DFT results

ordered GaP0.75As0.25 (Pm)
functional: DFT (PBEsol)
ΔEf: -0.37 eV atom⁻¹

ordered In1.5Al0.5O3 (R3)
functional: SevenNet-0 (machine-learned potential)
G_VRH: 64.18 GPa
Hill-averaged Young's modulus: 169.8 GPa
elastic stiffness c11: 278.1 GPa
elastic stiffness c12: 141.5 GPa
elastic stiffness c13: 103.7 GPa
elastic stiffness c33: 212.4 GPa

AlMoCo4 (F-43m)
functional: EAM (force field)
volume: 13.3 Å³ per atom

CoAgBi4 (P21/c)
functional: SevenNet-l3i5 (machine-learned potential)
frequency of the lowest Γ-point optical mode (negative values denote imaginary frequencies): 20.66 cm-1

Ta4Co6RhCu (Cm), -1.6% equibiaxial strain in (100)
functional: DFT (PBEsol)
lattice parameter a: 8.487 Å
lattice constant b: 4.685 Å
cell length c: 7.542 Å
D_calc: 13.78 g/cc
average nearest-neighbor distance ⟨dNN⟩: 2.444 Å
shortest Co–neighbor distance in the first coordination shell: 2.305 Å

TaNbP2 (Imm2)
functional: SevenNet-0 (machine-learned potential)
frequency of the lowest Γ-point optical mode (negative values denote imaginary frequencies): 109.8 cm-1

TaIrSi2 (Pmn21)
functional: PET-MAD-S 1.6 (machine-learned potential)
frequency of the lowest Γ-point optical mode (negative values denote imaginary frequencies): 68.09 cm-1

fluorite-type CoSi2 (Fm-3m)
functional: DFT (PBE)
bulk modulus K: 179 GPa
experiment: CoSi2 (Fm-3m): bulk modulus 158 GPa (298 K, 660 Å film on Si(100), from fitted C11 and C12, Brillouin scattering)